[PBEsol] GaAlNP (space group P3m1), -3% biaxial strain in the (10-10) plane: lowest zone-center optical phonon frequency (negative if imaginary) = 103.3 1/cm
[PET-MAD-S 1.6 (machine-learned potential)] Zn8S5Se3 (space group P3m1): lowest zone-center optical phonon frequency (negative if imaginary) = 28.90 1/cm
[PET-OMat-S (machine-learned potential)] CdHgTe2 (space group P3m1): lowest zone-center optical phonon frequency (negative if imaginary) = 24.49 1/cm
[PBEsol] HfSSe, two-dimensional crystal: lowest zone-center optical phonon frequency (negative if imaginary) = 108.4 1/cm
[PET-OMat-S (machine-learned potential)] GaInAsSb (space group Pmm2), +2% uniaxial strain along [010]: lowest zone-center optical phonon frequency (negative if imaginary) = 50.02 1/cm
[PET-MAD-S 1.6 (machine-learned potential)] SrZn2 (space group Fd-3m): lowest zone-center optical phonon frequency (negative if imaginary) = 51.81 1/cm
[PET-MAD-S 1.6+D3(BJ) (machine-learned potential)] WSTe (space group P-6m2), +1.2% biaxial strain in the (0001) plane: lowest zone-center optical phonon frequency (negative if imaginary) = 18.81 1/cm
[optB88-vdW] rhombohedral GeSe: lowest zone-center optical phonon frequency (negative if imaginary) = 77.16 1/cm
[PBEsol] alpha-PbO2-type SnO2 (space group Pbcn): lowest zone-center optical phonon frequency (negative if imaginary) = 135.4 1/cm
[PBEsol] Li2ClBr (space group P3m1), -1% biaxial strain in the (0001) plane: lowest zone-center optical phonon frequency (negative if imaginary) = 54.79 1/cm, average ε∞ = 2.712
[MACE-MPA-0+D3(BJ) (machine-learned potential)] SnSiO4 (space group F-43m): lowest zone-center optical phonon frequency (negative if imaginary) = -138.8 1/cm
[PET-OMAD-S (machine-learned potential)] Au5Ag2 (space group R-3m): lowest zone-center optical phonon frequency (negative if imaginary) = 23.51 1/cm
[PBEsol] MgZnO2 (space group R3m), +1.6% biaxial strain in the (0001) plane: lowest zone-center optical phonon frequency (negative if imaginary) = 120.4 1/cm, average ε∞ = 3.926
[PET-MAD-S 1.6 (machine-learned potential)] Al3PAs2 (space group P3m1): lowest zone-center optical phonon frequency (negative if imaginary) = 69.33 1/cm
[MACE-MPA-0 (machine-learned potential)] Hg2SSe (space group P3m1), -2.4% biaxial strain in the (0001) plane: lowest zone-center optical phonon frequency (negative if imaginary) = 22.53 1/cm
[PET-OMat-S (machine-learned potential)] In3Al2GaN6 (space group P31m): lowest zone-center optical phonon frequency (negative if imaginary) = 126.1 1/cm
[PBEsol] Al6PN5 (space group P31m): lowest zone-center optical phonon frequency (negative if imaginary) = 195.8 1/cm, average ε∞ = 5.618, directionally averaged long-wavelength refractive index = 2.370, birefringence Δn (ne − no) = 0.086
[SevenNet-0+D3(BJ) (machine-learned potential)] InGaSeTe (space group R3m): lowest zone-center optical phonon frequency (negative if imaginary) = 25.25 1/cm
[MACE-MPA-0 (machine-learned potential)] Fe2PtPd (space group P4/mmm): lowest zone-center optical phonon frequency (negative if imaginary) = 103.5 1/cm
[PBE] zinc-blende GaN, +3% uniaxial strain along [111]: lowest zone-center optical phonon frequency (negative if imaginary) = 477.5 1/cm, average ε∞ = 6.391 [measured: unstrained GaN (zinc blende, F-43m): electronic permittivity = 5.35 (single crystal, 300 K)]
[MACE-MPA-0 (machine-learned potential)] CrTa2CN2 (space group Imm2): lowest zone-center optical phonon frequency (negative if imaginary) = 55.87 1/cm
[Stillinger-Weber (force field)] HgZn3S4 (space group P-4m2): lowest zone-center optical phonon frequency (negative if imaginary) = 53.94 1/cm
[r2SCAN] K2NiF4-type Sr2ZrO4: lowest zone-center optical phonon frequency (negative if imaginary) = 33.28 1/cm
[PBE] SrAgAs (space group P63/mmc): lowest zone-center optical phonon frequency (negative if imaginary) = 50.07 1/cm